| crystal | case | functional | remark | result |
|---|---|---|---|---|
| uncovered (110) face of molybdenum | C atom (bonded to 3 H and N; C-N 1.45 Å) of intact adsorbed Mo(NMe2)4, areal coverage of 0.89 per square nanometer | r2SCAN ΔSCF on r2SCAN+rVV10 geometries | its lab check passed, but had no case like this; partly dissociated, with a bond stretched by over 18%; the hole is probably overscreened in this small cell; a charge-transfer final state, so the main line may lie higher | C 1s BE (vs. E_F, one-point calibration to experiment) 286.44 eV |
| aminated monoclinic HfO2(001), with 3.8 bridging NH2 and 3.8 bridging OH per nm² | C atom (in C8H25N4Sn; bonded to 3 H and N; 1.7 Å above the adsorbate-free surface's top heavy atom; one of 6 alike) of reacted Sn(NMe2)4 (turned into C8H25N4Sn (with H from the slab, on Hf and N)), coverage 0.95 per nm² | HSE06 ΔSCF on r2SCAN+rVV10 geometries | its lab check passed, but had no case like this; the surface is metastable, as it has a lower form; other products may be lower | BE(C 1s) relative to E_vac of the surface prior to adsorption (single-line experimental calibration) 289.67 eV |